Calculated properties

crystal; theory; remark; rate per path of descending the step by a hop (25 °C) [s⁻¹]; rate per path of descending the step by a hop (100 °C) [s⁻¹]; rate per path of descending the step by a hop (250 °C) [s⁻¹]; rate per path of descending the step by a hop (400 °C) [s⁻¹]
lone W adatom at a step of Rh(100) whose edge runs along a close-packed row; transition-state theory on r2SCAN+rVV10 with PBEsol's prefactor; "this method missed its lab check on barriers; the adatom is metastable, as it's lower once it enters or rearranges the surface; the program warned about an electronic state; the slab's magnetism may be an artefact"; 9.5e-25; 2e-17; 4.3e-09; 0.00018